| compound | space group | case | theory | remark | result |
|---|---|---|---|---|---|
| bare AlN(10-10) | - | ordered monolayer of the thiol C4H10S (R-SH → RS* + H*, R = butyl, H* on a surface anion), 3.24 molecules per nm², 1 per cell | BEEF-vdW on rev-vdW-DF2 geometries | this kind of calculation missed its lab check; such changes were mostly too negative | ΔΦ (vacuum level shift, no band bending) -0.83 eV |
| monoclinic hafnia | P21/c, no. 14 | Nb at the Hf position neighboring C at the O position (Nb_Hf–C_O), charge +2, spin 1/2, on the O site with 3 Hf at a mean 2.08 Å, about C1 symmetry, nucleus: O with 1 Nb at 1.99 Å and 2 Hf at 2.12 to 2.20 Å, 2.59 Å from the atom with the most spin | HSE06 | - | local p-channel spin population (PAW-sphere projection) 0.048 electrons |
| aqueous cleavage of the Si-N bond of the silicon oxynitride cluster model Si(OSiH3)(NH2)2-NHSiH3 by HF2⁻ with NH4⁺ | - | 3 extra explicit H2O, [preassociated etchant] = 1 M, associative alternative to the lowest-energy path found | ωB97M-V/SMD//B3LYP-D4 | this method missed its lab check; ωB97M-V's Si-N barriers are far below those from measured etch rates | Gibbs free energy of activation ΔG‡ at 25 °C for the greatest climb from the reactants or any previously reached minimum 77.6 kJ mol⁻¹ |
| diffusion of the Ni vacancy along the Σ5 (310)[001] symmetric tilt grain boundary in fluorite NiSi2 | - | - | r²SCAN | not checked against measurements | migration energy barrier in the [001] direction 1.74 eV; migration energy barrier in the [1-30] direction 2.83 eV; minimum migration barrier over directions, relative to the bulk value -0.49 eV; migration barrier in the easiest direction minus the bulk's, plus the segregation energy -1.63 eV |